Calculated properties

formula; space group; method; surface energy of the lowest termination of the easiest face [J/m²]
NTi2Zn; Cmcm; r²SCAN; 1.76